crystal	symmetry	method	remark	calculated band gap Eg [eV]
KNaSmTaO5	P4/nmm	HSE06	4f levels left out	5.08